DFT results

| Formula | Symmetry | Case | Method | Seebeck coefficient at 600 K and a hole concentration of 10²¹ cm⁻³ with a scattering rate proportional to the density of states [uV/K] |
|---|---|---|---|---|
| orthorhombic Mg2CdZnS4 | Pmn2_1, orthorhombic | temperature: 600, bands: hse06, doping: 21 | Boltzmann transport with scattering in proportion to the density of states (r2SCAN's bands fitted to HSE06's, with spin-orbit coupling) | 101 |
| cinnabar-type mercuric selenide | P3_221, trigonal | - | Boltzmann transport with scattering in proportion to the density of states (r2SCAN's bands fitted to HSE06's, with spin-orbit coupling) | 78 |